Calculated properties

r²SCAN50+SOC gives GaTlCdSe2Te2 (C2) (on the lattice of CdInGaSe2Te2) a computed smallest direct gap of 3.083 eV.